DFT results

r2SCAN run on Mn₂Fe₃Pt₂Ni₃ (space group P4mm, no. 99), (110)-oriented surface, 3.7 Å slab (remark: not the ground state) finished: average nearest-neighbor distance = 2.468 Å, slab thickness between the outermost nuclei = 2.239 Å, minimum interatomic distance = 2.333 Å
r2SCAN run on InGaAsSb (space group Cm, no. 8) finished: a-axis length = 14.38 Å, unit-cell parameter b = 4.328 Å, cell parameter along the c axis = 7.493 Å, ρ_calc = 5.514 g cm⁻³, average nearest-neighbor distance = 2.565 Å, conventional unit-cell parameter β = 100.1 °
r2SCAN+rVV10 run on PbB₂Se₄ (space group I422, no. 97), (100)-oriented surface, 3.7 Å slab finished: surface energy = 0.43 J/m2
r2SCAN run on Ca₃Ga₂O₆ (space group I4/mmm, no. 139), N at the O position (NO) (2-fold site), x_N = 8.33% finished: total spin magnetic moment of the cell = 1 Bohr magnetons, maximum local spin moment = 0.644 Bohr magnetons
HSE06 run on Zr3Fe2Au, (101) film, about 9 Å thick (on the ordered crystal's own axes), with Ru for the outermost Fe finished: DOS within ~0.2 eV of EF = 0.460 states/eV per atom, spin polarisation of the electronic states near the Fermi level = 5.06 %, maximum local spin moment = 2.579 Bohr magnetons
PET-OMat-S (machine-learned potential) run on Zr5Te3S (space group Cm) finished: cell volume per atom = 24.1 Å^3/atom
TM run on Ru₂Ir₂Co₅Pt (space group C2/m, no. 12) finished: DOS within ~0.4 eV of EF = 1.283 states/eV per atom, spin polarisation of the electronic states near the Fermi level = -18.26 %, maximum local spin moment = 1.703 Bohr magnetons
HSE06 run on PdSe2 (space group P21/c), Ag substituting for Pd, 1 in 12 (remark: doubtful: it includes the strain energy of another functional's geometry) finished: substitution energy = 3.38 eV
r2SCAN run on Sr2Pt4Zn3In (space group P-4m2) finished: a-axis length = 4.307 Å, cell parameter along the c axis = 10.90 Å
HSE06 run on Ir₃Cu (space group P4/mmm, no. 123), Rh at the Ir position (RhIr) (next to 12 Ir), x_Rh = 4.17% finished: DOS within ~0.4 eV of EF = 0.588 states/eV per atom
HSE06 run on Cs₄RuO₄, (010) film, thickness: approx. 13 Å, indexing: ordered cell finished: E_vac − E_CBM = 2.58 eV
r2SCAN run on InAl₇P₃As₅ (space group Cm, no. 8), neutral vacant P site (VP) (next to 2 Al and 2 In), 48-atom supercell finished: average outward movement of the atoms coordinating the defect site = -0.187 Å, max. displacement of host atoms = 0.460 Å
PBEsol run on Mn₄GaAl (space group Cmmm, no. 65), (100)-oriented surface, 3.9 Å slab (remark: doubtful) finished: work function φ = 4.90 eV
HSE06 run on TiVS₃ (space group P2₁/m, no. 11) finished: DOS within ~0.4 eV of EF = 0.409 states/eV per atom
MS1 run on Tl₂O₂ClBr (space group Pmm2, no. 25) (remark: doubtful: it includes the strain energy of another functional's geometry) finished: ΔEf = -0.64 eV per atom
HSE06 run on Ru3RhPt2 (space group P3m1), (11-20) surface, 4.1 Å film finished: work function φ = 4.74 eV